ClHPbSe [No. 12]
functional: DD-r2SCANH+SOC
calculated band gap: 2.73 eV

In2Al3As3P2 [R3m], -0.5% biaxial strain in the (0001) plane
functional: AM05
calculated band gap: 1.27 eV

scheelite O4SrW [No. 88]
functional: DFT-HSE06
calculated band gap: 6.07 eV

Ba3SSe2 [No. 164]
functional: mTASK
calculated band gap: 4.06 eV

Na2Se4SiZn [No. 82]
functional: DSH
calculated band gap: 4.03 eV

Ag2Al2OS3 [No. 7]
functional: evGW0@PBEsol
calculated band gap: 2.70 eV

Si2Se2SO [C2]
functional: GW (G₀W₀@r2SCAN)
calculated band gap: 4.35 eV

BaMgO8Si2Zn2 [No. 147]
functional: DFT-HSE06
calculated band gap: 5.59 eV

AuBi2K5 [No. 166]
functional: DFT-HSE06
calculated band gap: 0.74 eV

beta-MoGe2 [I4/mmm], +1.6% uniaxial strain along [001]
functional: HSEsol
calculated band gap: 0.00 eV
experiment: unstrained MoGe2 (phase not stated): band gap 0 eV (metallic, no gap)

AgAuNa6O2 [No. 187]
functional: mTASK
calculated band gap: 1.44 eV

AlMo3Ru4 [No. 65]
functional: HSE12
calculated band gap: 0.00 eV

InNiPd [No. 129], lattice parameters set to PdNiGe values
functional: DFT-r2SCAN
calculated band gap: 0.00 eV

O [No. 136], at 4.5 GPa
functional: HSE06+D3
calculated band gap: 2.93 eV

BaO [No. 194]
functional: DFT-HSE06
calculated band gap: 3.44 eV
experiment: BaO (rocksalt, Fm-3m): band gap 4.0 eV

Ag2B2Hg4S5Se3 [No. 1]
functional: DFT-HSE06
calculated band gap: 1.28 eV